Calculated properties

NaBiPd₂F₈ [I422] was studied in r2SCAN shifted to the HSE06 gap, where its n_o(589 nm) equals 1.74 and its c-axis refractive index at 589 nm equals 1.83.